DFT results

monolayer H-MoTe2 on a polar monolayer of α-In2Se3 (2×2 on √3×√3 cells, rotated by 30°, the polar layer strained to fit, the polar layer's dipole towards H-MoTe2, which lies on its fourfold side) was studied in HSE06 on r2SCAN+rVV10 geometries (remark: not checked against measurements), where its valence band offset (H-MoTe2's edge minus the polar layer's) equals 0.411 eV, its valence band edge of H-MoTe2 relative to the vacuum below the polar layer equals -6.619 eV, its conduction band offset (H-MoTe2's edge minus the polar layer's) equals 0.316 eV and its conduction band edge of H-MoTe2 relative to the vacuum below the polar layer equals -5.094 eV.